Calculated properties

We ran r2SCAN+D3 on alpha-SbBr$_{3}$ and found that its calculated density is 4.38 g/cc and its formation energy with respect to competing phases is -256 meV/atom. In experiments on SbBr3 (P212121), the density is 4.36 g/cm³ (alpha, calculated from X-ray cell).

When B3 Bi1 O8 Si1 in P2$_{1}$/c is calculated with LDA, the formation enthalpy is -2.63 eV/atom.

When F6 Li2 Po1 in P$\bar{3}$1m is calculated with r2SCAN, the static relative permittivity is 9.6.

We ran r2SCAN on TaSeS in P63/mmc and found that its hyperbolic window width ΔE is 0.43 eV, its chroma is 12, its lightness index L* is 50, its redness (a*) is 6, its b* is -10 and its lowest principal plasma energy is 0.80 eV.

We ran r2SCAN on Ni1 Re1 Zr2 in Fm$\bar{3}$m and found that its volume is 17.2 Å^3/atom.

When Li4NpO5 in I4/m is calculated with r2SCAN, the computed lowest direct bandgap is 2.03 eV.

We ran r2SCAN, of the electrons alone, at long wavelengths on α-BaAlF$_{5}$ and found that its index of refraction is 1.487 and its optical anisotropy Δn is 0.015.

We ran r2SCAN on K3NbO(HF2)F5 in C2/c and found that its net magnetization is 0.00 Bohr magnetons per atom.

When Ba3 Cd1 In2 in P$\bar{3}$m1 (wavelength: 633, thickness: 10) is calculated with PBE, for the best-conducting or the mean polarisation, the lowest plasmon energy for the most conductive or the average polarisation is 8.30 eV.

We ran r2SCAN on KLiBeH4 in P63 and found that its calculated density is 1.13 g/cc, its formation energy with respect to competing phases is 6 meV/atom and its atomization energy per atom is 2.59 eV/atom.

When Al3 Mo1 Sc1 Zr1 in R$\bar{3}$m is calculated with isotropic Eliashberg theory in PBEsol, the superconducting T$_{c}$ within the isotropic approximation to Eliashberg theory is 0.1 K.

We ran PBEsol on Be2 Ir3 Si1 in P$\bar{3}$m1 and found that its formation enthalpy is -0.74 eV/atom.